We ran r2SCAN with half a core hole on an O atom (neighbours Ga at 1.83 Å (which has 4 O), Ga at 1.83 Å (4 O), In at 2.20 Å (6 O)) in InGaZnO4 in a low-density amorphous state at 5.24 g/cm³ (defect-free, quenched sample 3, 1 eV broadening, energy scale calibrated to ZnO's measured peak) (remark: not checked against measurements; a learned potential made the glass) and found that its σ_peak (O K-edge absorption, 1st of 3 peaks) is 1.18 Mb, its O K-edge absorption cross section at the 2nd of 3 peaks is 1.19 Mb and its maximum cross-section of the 3rd of 3 peaks in the O K-edge absorption spectrum is 0.63 Mb. We ran r2SCAN+rVV10 on the band of the C-C stretch of CH2 bonded to C and Si (mixed with the C-C stretch of CH3 bonded to C; skeletal bend at Si bonded to C and three O; the higher in wavenumber of 2 such; one mode per cell) at the reacting site after the step O-H* + Si(nPr)(OMe)3 → O-Si(nPr)(OMe)2* + MeOH on α-cristobalite SiO2(101) slab bearing 4.9 single silanols (≡Si-OH) per square nanometer of surface (1.6 nm² cell) (remark: the product may have lower forms) and found that its mean length of the bonds involved in the stretch is 1.538 angstrom, its interatomic force constant along the bond axis, from the Cartesian Hessian is 16.3 eV/Å² and its portion of the band attributable to the stated motion is 28 %.